Simulation summary

formula  space group  functional  result
Mg5RhAg4  P4/mmm  r2SCAN meta-GGA  field gradient Vzz (Rh) 2.42 ×10²¹ V/m²; field gradient's asymmetry (Rh) 0.00
BiCuGe2O6  C2/c  r2SCAN meta-GGA  field gradient Vzz (Bi) 9.14 ×10²¹ V/m²; field gradient's asymmetry (Bi) 0.58; quadrupole coupling size (Bi) 93.3 MHz; highest NQR line (Bi) 15.1 MHz; field gradient Vzz (Cu) -9.26 ×10²¹ V/m²; field gradient's asymmetry (Cu) 0.17